- wurtzite AlN with B on 16.7% of the cation sites, (0001) film at -2% biaxial strain, one quasi-random Al40B8N48 cell: DFT-LDA (remark: the same calculation in r2SCAN+rVV10 missed its lab check; linear only in small strains; functionals disagree widely) electromechanical coupling coefficient k_t² 1.6 %